Simulation summary

1. amorphous InGaZnO₄ quenched at 3 K/ps, Ga atom (neighbours O at 1.82, 1.85 and 1.85 Å; H at 1.66 Å; nearest metal Zn at 3.02 Å; 1.66 Å from the defect) at an O vacancy holding two H (charge +2; as one H on metal and a hydroxyl; the missing O was bonded to 1 In, 1 Ga and 1 Zn; nearest metals In at 2.0 Å, Ga at 2.0 Å, Zn at 2.5 Å, Zn at 2.9 Å and Ga at 2.9 Å): r²SCAN (remark: such values missed their lab check; a learned potential made the glass; the sign means little, as η is near 1) C_Q(⁷¹Ga) 7.5 MHz, quadrupole asymmetry parameter η 0.98
2. amorphous 1:3:6 indium-gallium-zinc oxide, Ga atom (bonded to 4 O at 1.83 to 1.99 Å), undefected host, quenched structure no. 3: LAK on r²SCAN geometries (remark: such values missed their lab check; a learned potential made the glass) C_Q(⁷¹Ga) 24.4 MHz